DFT results

## monoclinic PtY4Te2S [P2/m, No. 10]
r2SCAN+rVV10 results
interband contribution to ε2 at 0.5 eV: 41
interband contribution to ε2 at 0.75 eV: 28
interband contribution to ε2 at 1 eV: 14
interband contribution to ε2 at 1.25 eV: 8.6
interband contribution to ε2 at 1.5 eV: 5.3
interband contribution to ε2 at 2 eV: 4.7

## tetragonal CrNiN2 [I-42d, No. 122]
DFT (r2SCAN) results
interband contribution to ε2 at 3 eV: 12
interband contribution to ε2 at 5 eV: 7.0

## cubic RuMoWV [F-43m, No. 216]
DFT (r2SCAN) results
interband contribution to ε2 at 0.5 eV: 74
interband contribution to ε2 at 0.75 eV: 66
interband contribution to ε2 at 1 eV: 35
interband contribution to ε2 at 1.25 eV: 34
interband contribution to ε2 at 1.5 eV: 48
interband contribution to ε2 at 2 eV: 36

## Ni6SnSi [P4/mmm]
DFT (r2SCAN) results
interband contribution to ε2 at 0.5 eV: 37
interband contribution to ε2 at 0.75 eV: 66
interband contribution to ε2 at 1 eV: 86
interband contribution to ε2 at 1.25 eV: 63
interband contribution to ε2 at 1.5 eV: 48
interband contribution to ε2 at 2 eV: 24